DFT results

According to DFT (r2SCAN), Ti6GaGe (#187) has a computed bandgap energy of 0.00 eV.
According to DFT (r2SCAN), Ag2MgGeS4 (#82) has a computed bandgap energy of 1.72 eV.
According to DFT (r2SCAN), Mg2Fe2Ge2N (#12) has a net spin moment of 0.00 μB/atom.
According to hybrid DFT (HSE06), MgCdBr4 (#12) has a computed minimum direct band gap of 4.62 eV, a mass density of 3.85 g/cm^3 and a ΔE vs. competing phases of 6 meV per atom.
At the DFT (r2SCAN) level, a (0 0 1) slab of Sr2Sn (#62) shows an ionization potential of 2.59 eV.
At the DFT (r2SCAN) level, Nb3Be2B4 (#65) shows an E_f of -0.69 eV per atom.
According to DFT (r2SCAN), K2ZnGeO4 (#29) has a net spin moment of 0.00 μB/atom.
According to HSE06+D3, LaGaSe2 (Pmc21) has an E_f of -1.65 eV per atom.